{"formula": "La₈AuIn₂", "sg": "C2/m", "xc": "r2SCAN", "ε_2 at 0.5 eV excluding the intraband (Drude) term": 82, "ε_2 at 0.75 eV excluding the intraband (Drude) term": 57, "ε_2 at 1 eV excluding the intraband (Drude) term": 42, "ε_2 at 1.25 eV excluding the intraband (Drude) term": 37, "ε_2 at 1.5 eV excluding the intraband (Drude) term": 35, "ε_2 at 2 eV excluding the intraband (Drude) term": 23}
{"formula": "La2GeSi2", "sg": "Cmcm", "xc": "r2SCAN", "electric field gradient V_zz at Ge [×10²¹ V/m²]": 9.51, "asymmetry parameter η of the Ge EFG tensor": 0.98, "absolute value of the nuclear quadrupole coupling constant of germanium [MHz]": 45.1, "Ge NQR frequency ν_NQR (highest line) [MHz]": 6.89}
{"formula": "C16H12N8S2", "sg": "P-1", "xc": "r2SCAN+rVV10", "ΔH_f [eV atom⁻¹]": 0.1}
{"formula": "SiH", "sg": "P-3m1", "xc": "r2SCAN+rVV10", "electron effective mass in the ab plane [m_0]": 0.22, "electron effective mass along [001] [m_0]": 1.9}
{"formula": "MgZn2-type KNa₂", "xc": "r2SCAN", "electric field gradient V_zz at K [×10²¹ V/m²]": -0.07, "asymmetry parameter η of the K EFG tensor": 0.00, "absolute value of the nuclear quadrupole coupling constant of potassium [MHz]": 0.096, "K NQR frequency ν_NQR (highest line) [MHz]": 0.048}
{"formula": "KTl₂InF₆", "sg": "I4/m", "xc": "r2SCAN", "electron effective mass in the ab plane [m_0]": 0.48, "electron effective mass along [001] [m_0]": 1.1}
{"formula": "Hf₃TcRu₂", "sg": "P4/mmm", "xc": "r2SCAN", "ε_2 at 0.5 eV excluding the intraband (Drude) term": 24, "ε_2 at 0.75 eV excluding the intraband (Drude) term": 8.3, "ε_2 at 1 eV excluding the intraband (Drude) term": 8.3, "ε_2 at 1.25 eV excluding the intraband (Drude) term": 11, "ε_2 at 1.5 eV excluding the intraband (Drude) term": 16, "ε_2 at 2 eV excluding the intraband (Drude) term": 23}
{"formula": "Y₂Pt₄ZnAl₃", "sg": "P-4m2", "xc": "r2SCAN", "closest Pt–Al contact distance [angstrom]": 2.45, "closest Pt–Zn contact distance [angstrom]": 2.56, "closest Y–Pt contact distance [angstrom]": 3.10}
{"formula": "Rh2PdIn3", "sg": "P-3m1", "xc": "r2SCAN", "ε_2 at 0.5 eV excluding the intraband (Drude) term": 85, "ε_2 at 0.75 eV excluding the intraband (Drude) term": 23, "ε_2 at 1 eV excluding the intraband (Drude) term": 12, "ε_2 at 1.25 eV excluding the intraband (Drude) term": 9.7, "ε_2 at 1.5 eV excluding the intraband (Drude) term": 9.1, "ε_2 at 2 eV excluding the intraband (Drude) term": 11}
{"formula": "BaAm₂S₄", "sg": "Pnma", "xc": "r2SCAN+rVV10", "theoretical band gap [eV]": 0.0}
{"formula": "BaPu₂Cl₈", "sg": "Cm", "xc": "r2SCAN+U", "site-resolved magnetic moment (Pu) [μB]": 4.77}
{"formula": "La5Sn3I", "sg": "P63/mcm", "xc": "r2SCAN", "mean imaginary dielectric constant ε₂ due to interband transitions at wavelengths of 800 to 2500 nm": 21}